Simulation summary

gaseous InH3(NCMe)⁺, doublet, in loosely held pieces, cation of: (acetonitrile)trihydridoindium / ωB97X-D3(BJ) / shortest In–H distance: 1.673 Å / In–N separation: 2.263 Å
gaseous InH2(OH), name: dihydrido(hydroxo)indium / ωB97X-D3(BJ) / shortest In–H bond length (central atom to ligand): 1.701 Å / maximum centre-to-ligand In–H distance: 1.711 Å / In–O separation: 1.991 Å / angle between two In–H bonds: 133 deg / minimum H-In-O angle: 112 deg / largest H–In–O bond angle: 115 deg
gaseous InH3⁺, doublet, in loosely held pieces, cation of: indium trihydride / ωB97X-D3(BJ) / shortest In–H distance: 1.660 Å
gaseous InH2(OEt), name: ethoxodihydridoindium / ωB97X-D3(BJ) / shortest In–H bond length (central atom to ligand): 1.700 Å / maximum centre-to-ligand In–H distance: 1.710 Å / In–O separation: 1.986 Å / angle between two In–H bonds: 134 deg / minimum H-In-O angle: 113 deg / largest H–In–O bond angle: 114 deg
gaseous InH(OMe)2⁺, doublet, rearranged, cation of: hydridodimethoxoindium / ωB97X-D3(BJ) / shortest In–H distance: 1.653 Å / shortest In–O distance: 1.935 Å
gaseous InH3(SMe2) / PBE0-D3(BJ) / shortest In-H bond length (center to ligand): 1.732 Å / upper end of the range of central In to ligand H distances: 1.746 Å / In-S bond length (central atom to ligand): 2.721 Å / q_IAO of the central In: 0.33 e / q_Bader(In), central atom: 1.07 e
gaseous InH3(OH2)⁺, doublet, in loosely held pieces, cation of: aquatrihydridoindium / ωB97X-D3(BJ) / shortest In–H distance: 1.668 Å / In–O separation: 2.274 Å